Compound & Case & Functional & Remark & Result \\
\hline
a regular Si-O bond near the interface of SiO2 on 4H-SiC(11-20) & 0.2 Å into the 4H-SiC from interface 1, total charge 0, reaction: Si-O + H2O → Si-OH + H-O & HSE & one path at one site in one model; may include a change elsewhere in the stack; not checked against measurements & forward barrier 3.38 eV \\
Si$_{0.75}$Ge$_{0.25}$(001)/SiO$_2$ interface with Si$_{0.75}$Ge$_{0.25}$ pseudomorphically strained to Si & Si dangling bond (backed by two Si and one Ge, a model of the Pb1 centre) near the interface, 1.0 Å into the Si0.75Ge0.25 from interface 1, total charge 0, reaction: Si-Cl + H2O → Si-OH + HCl & HSE & one path at one site in one model; not checked against measurements & forward barrier 1.24 eV; reverse barrier 0.67 eV; reaction energy (final less initial state) 0.57 eV \\